First-principles data

Calculations on the Si/Ti-terminated (131) surface of C54-structured TiSi2 containing one Rh-on-Si point defect at a depth of 4.6 Å (shortest axis a, longest axis c) with rev-vdW-DF2 yield a height of Rh relative to the top atomic plane of the clean surface of -4.54 Å, a Rh displacement from the ideal lattice site of 0.10 Å, a d_min(Rh–Si) of 2.51 Å, a d_min(Rh–Ti) of 2.55 Å, a Bader charge of the rhodium atom of -0.99 e and a largest shift in a host atom's position of 0.11 Å.